First-principles data

| Formula | Space group | Case | observed | Functional | Remark | Result |
|---|---|---|---|---|---|---|
| IrSb₂ | P2₁/c | (010) surface, film thickness 9.8 Å | - | r2SCAN | - | surface energy σ 1.18 J/m^2 |
| GeSe₂ (germanium(IV) selenide) | Fdd2 | Sc dopant on a Ge site (site 1 of 2), sublattice concentration 1/12 | undoped GeSe2 (amorphous): optical gap = 2.18 eV (298 K, Tauc gap) | LDA | - | calculated largest energy gap near the Fermi level 0.726 eV; calculated energy of the lowest unoccupied state relative to the highest occupied state 0.000 eV |
| NNb₂Zr | P4/nmm | (100) surface, film thickness 8.2 Å | - | PBEsol | - | surface energy σ 2.56 J/m^2 |
| TiSn3S6Se2 | P3m1 | neutral Se vacancy (site 1 of 2), 36-atom cell | - | LDA | doubtful: the cells may differ in a second way, such as a distortion that only some of them made, so their differences needn't come from the stated change | calculated energy of the lowest unoccupied state relative to the highest occupied state 0.187 eV |